Task: estimate the PBEsol result for the (010) surface of Sc5MoTcC7 [Amm2].
Answer: E<sub>surf</sub> 2.0 J/m2

Task: estimate the PBEsol result for monoclinic lead scandium telluride PbSc<sub>3</sub>Te<sub>6</sub> [C2/m].
Answer: 300 K nanowire resistivity for a square cross section 8 nm on a side 62.5 μΩ-cm

Q: What does HSEsol give for rhombohedral bismuth scandium oxide BiScO<sub>3</sub> [R3c]?
A: The theoretical band gap E<sub>g</sub> is 4.3 eV.

Q: What does PBEsol give for monoclinic bismuth indium gallium oxide Bi<sub>4</sub>In<sub>8</sub>Ga<sub>4</sub>O<sub>21</sub> [Cm]?
A: The density ρ is 7.52 g cm⁻³, the energy above the convex hull of competing phases is 58 meV atom⁻¹ and the density of states at the Fermi level is 0.05 per eV per atom.

Task: estimate the r2SCAN result for orthorhombic beryllium molybdenum oxide Be<sub>2</sub>MoO<sub>4</sub> [Pnma] (temperature: 300).
Answer: four-phonon scattering fraction for heat-carrying modes at 300 K from the Boltzmann transport equation with r2SCAN 6.8 %, MFP below which phonons contribute 50% of κ<sub>lat</sub> at 300 K (r²SCAN, BTE) 26.2 nm and r2SCAN isotope effect P = (κ<sub>pure</sub> − κ<sub>nat</sub>)/κ<sub>nat</sub> on the lattice thermal conductivity at 300 K 2.0 %

Q: What does HSE06 give for cubic RuSe<sub>2</sub>?
A: The theoretical min. direct gap is 1.41 eV.

Q: What does r2SCAN+U give for monoclinic Li<sub>3</sub>CrP<sub>2</sub>O<sub>8</sub> [C2/m]?
A: The MFP above which phonons contribute half of κ<sub>L</sub> at 300 K from the Boltzmann transport equation with r²SCAN+U is 21.1 nm and the four-phonon contribution to the total scattering rate of heat-carrying phonons at 300 K (BTE, r2SCAN+U) is 14.1 %.

Task: estimate the harmonic phonons in HSE06 (as a correction to r2SCAN's, with PBEsol+U's Born charges) result for monoclinic VP<sub>2</sub>O<sub>6</sub> [C2/c] (element: V).
Answer: per-axis RMS thermal displacement of V atoms at 0 K from HSE06 0.0402 Å and per-axis RMS thermal displacement of V atoms at 298 K from HSE06 0.07 Å

Q: What does r2SCAN+rVV10 give for monoclinic N<sub>2</sub>O<sub>2</sub>B<sub>3</sub>F<sub>11</sub> [C2]?
A: The density ρ is 2.14 g cm⁻³, the energy above the convex hull of competing phases is 22 meV atom⁻¹ and the cohesive energy E<sub>c</sub> is 4.65 eV per atom.

Task: estimate the an optimally tuned hybrid with spin-orbit coupling result for rhombohedral Al<sub>3</sub>CdAs<sub>3</sub>Se [R3m].
Answer: theoretical band gap E<sub>g</sub> 1.8 eV

Task: estimate the r2SCAN+D4 result for rhombohedral Ge<sub>2</sub>Te<sub>3</sub> [R-3].
Answer: formation enthalpy 0.0 eV per atom

Q: What does r2SCAN give for rhombohedral lithium barium erbium telluride Li<sub>2</sub>BaEr<sub>4</sub>Te<sub>6</sub> [R3m]?
A: The density ρ is 7.04 g cm⁻³, the energy above the convex hull of competing phases is 48 meV atom⁻¹ and the density of states at the Fermi level is 0.37 per eV per atom.

Task: estimate the r2SCAN's bands fitted to HSE06's (with spin-orbit coupling) result for trigonal Mg<sub>2</sub>YBaLi<sub>3</sub>Sb<sub>4</sub> [P3m1] (temperature: 600, bands: hse06, carriers: electrons, doping: 19).
Answer: E<sub>CBM</sub> − E<sub>VBM</sub> of the bands used (HSE06+SOC) 0.52 eV

Task: estimate the r2SCAN result for tetragonal ordered In<sub>0.25</sub>Ga<sub>0.75</sub>As [I-42m].
Answer: ε<sub>∞</sub> (r2SCAN) 12.13

Q: What does r2SCAN give for Mg2Ga2O5 [C2/m]?
A: The density ρ is 4.93 g cm⁻³, the energy above the convex hull of competing phases is 46 meV atom⁻¹ and the cohesive energy E<sub>c</sub> is 5.06 eV per atom.

Q: What does Boltzmann equation in PET-MAD, on a structure that the potential relaxed and DFT didn't give for tetragonal BeCu<sub>2</sub>SiSe<sub>4</sub> [I-4] (temperature: 300)?
A: The isotropic average of the lattice thermal conductivity κ<sub>l</sub> at 300 K from MLP-based BTE calculations is 5.80 W/mK, the MLIP-BTE lattice thermal conductivity κ<sub>L</sub> in the best-conducting direction at 300 K is 5.87 W/mK, the smallest principal value of the MLIP-based BTE lattice thermal conductivity tensor at 300 K is 5.76 W/mK, the ratio of κ<sub>L</sub> along the most conductive direction to that along the least conductive at 300 K (Boltzmann transport, ML interatomic potential) is 1.02, the κ<sub>L</sub>,avg (300 K, isotopically pure, BTE, MLIP) is 5.86 W/mK and the MLIP-BTE average phonon linewidth normalized by frequency at 300 K is 1.72 %.

Task: estimate the r2SCAN+U result for monoclinic cesium manganese iron oxide CsMn<sub>2</sub>FeO<sub>6</sub> [C2/m] (remark: the magnetic order is undecided).
Answer: maximum local moment m<sub>max</sub> 3.97 μB, magnetic polarization J 0.07 T and energetic preference for ferromagnetism over the lowest-lying alternative ordering -40 meV per magnetic atom

Q: What does Boltzmann equation in r2SCAN+U give for tetragonal nickel cobalt oxide NiCoO<sub>2</sub> [P4/mmm] (temperature: 300, grain: 20) (remark: without scattering by spins)?
A: The average lattice thermal conductivity at 300 K from the Boltzmann transport equation with r2SCAN+U is 27.86 W/mK, the smallest principal value of the lattice thermal conductivity tensor at 300 K from the Boltzmann transport equation with r²SCAN+U is 25.94 W/mK, the lattice thermal conductivity anisotropy κ<sub>max</sub>/κ<sub>min</sub> at 300 K (r2SCAN+U, BTE) is 1.18 and the orientationally averaged lattice contribution to the thermal conductivity for a crystallite size of 20 nm at 300 K (DFT+U, r2SCAN functional) is 9.5 W/mK.

Task: estimate the r2SCAN result for monoclinic cesium mercury aluminum telluride CsHgAlTe<sub>3</sub>(010) [P2<sub>1</sub>/c].
Answer: E<sub>surf</sub> 0.1 J/m2

Task: estimate the r2SCAN+rVV10 result for hexagonal potassium thorium chloride K<sub>2</sub>ThCl<sub>6</sub> [P-62m].
Answer: total magnetic moment per atom 0.0 Bohr magnetons per atom

Q: What does r2SCAN give for monoclinic scandium hafnium tantalum nitride Sc<sub>8</sub>Hf<sub>3</sub>TaN<sub>12</sub> [C2/m]?
A: The formation enthalpy is -2.1 eV per atom.

Q: What does r2SCAN+U give for orthorhombic cadmium nickel platinum oxide CdNiPt<sub>2</sub>O<sub>6</sub> [Cmmm] (temperature: 300)?
A: The lattice thermal conductivity along the most conductive direction at 300 K (BTE, r2SCAN+U) is 56.95 W/mK, the directionally averaged isotopically pure lattice thermal conductivity κ<sub>lat</sub> at 300 K from the Boltzmann transport equation with r²SCAN+U is 42.78 W/mK, the four-phonon contribution to the total scattering rate of heat-carrying phonons at 300 K (BTE, r2SCAN+U) is 6.8 %, the MFP above which phonons contribute half of κ<sub>L</sub> at 300 K from the Boltzmann transport equation with r²SCAN+U is 237.4 nm, the r2SCAN+U phonon thermal conductivity in the a direction at 300 K from Boltzmann transport theory is 35.34 W/mK and the b-axis lattice thermal conductivity κ<sub>l</sub> at T = 300 K from Boltzmann transport theory at the r²SCAN+U level is 32.37 W/mK.

Q: What does r2SCAN give for Ti2VWC4 [I-4m2]?
A: The compression modulus is 299 GPa.

Q: What does r2SCAN give for monoclinic MoVCaSrO<sub>6</sub> [P2<sub>1</sub>] (wavelength: 633, thickness: 10)?
A: The lowest plasma energy ħω_p over all polarisations is 0.06 eV, the intermediate principal plasma energy normalized to the largest is 0.94, the width of the transparency window above the lowest plasmon is 1.78 eV, the optical reflectivity at a wavelength of 633 nm is 64 %, the localized surface plasmon resonance quality factor −ε<sub>1</sub>/ε<sub>2</sub> at 633 nm is 2.52 and the lightness L* is 36.

Task: estimate the HSE06 result for MgGa2N2 [R-3m].
Answer: total magnetic moment per atom 0.0 Bohr magnetons per atom

Task: estimate the r2SCAN result for rhombohedral nickel beryllium silicide Ni<sub>3</sub>BeSi<sub>4</sub> [R-3m].
Answer: shear elastic modulus 100 GPa and modulus of elasticity 254 GPa

Task: estimate the r2SCAN result for orthorhombic CaTeO<sub>3</sub> [Pnma] (temperature: 300).
Answer: highest directional κ<sub>L</sub> at 300 K (r2SCAN) 4.89 W/mK, directionally averaged lattice thermal conductivity κ<sub>l</sub> at 300 K for a monoisotopic composition (Peierls–Boltzmann equation, r2SCAN) 4.76 W/mK, four-phonon scattering fraction for heat-carrying modes at 300 K from the Boltzmann transport equation with r2SCAN 4.7 %, MFP below which phonons contribute 50% of κ<sub>lat</sub> at 300 K (r²SCAN, BTE) 21.5 nm, lattice thermal conductivity κ<sub>a</sub> at 300 K from r2SCAN BTE calculations 4.54 W/mK and phonon thermal conductivity along b at 300 K from r²SCAN Boltzmann transport calculations 4.89 W/mK

Task: estimate the r2SCAN+rVV10 result for rhombohedral SF<sub>7</sub>B [R3m].
Answer: formation enthalpy -2.4 eV per atom
When SF7B (phase not stated) is measured, the formation enthalpy is -2025 kJ/mol (298 K).

Q: What does derived from Berry phases for the Born charges (r2SCAN+U) give for tetragonal strontium rhodium molybdenum oxide Sr<sub>2</sub>RhMoO<sub>6</sub> [I4/m]?
A: The max. principal BEC of Mo is 9.90 e.

Q: What does r2SCAN give for rhombohedral lanthanum hafnium nitride LaHfN<sub>2</sub> [R-3m]?
A: The difference in reflectivity between polarization directions at a wavelength of 633 nm is 14 points, the avg. imaginary dielectric constant from band-to-band transitions (800–2500 nm) is 10.7, the mean absorption cross section per unit volume of a small sphere in water at wavelengths from 700 to 1350 nm is 15.1 μm² per μm³ and the mean absorption cross section per unit volume of a small sphere in water at wavelengths from 400 to 700 nm is 24.7 μm² per μm³.

Q: What does r2SCAN give for trigonal Cd<sub>2</sub>Mg<sub>8</sub>SeS<sub>9</sub> [P3m1]?
A: The density ρ is 2.78 g cm⁻³, the energy above the convex hull of competing phases is 27 meV atom⁻¹ and the cohesive energy E<sub>c</sub> is 3.72 eV per atom.

Task: estimate the r2SCAN+U result for rhombohedral Ni<sub>9</sub>MgGe<sub>2</sub>AsO<sub>16</sub> [R-3m].
Answer: formation enthalpy -1.5 eV per atom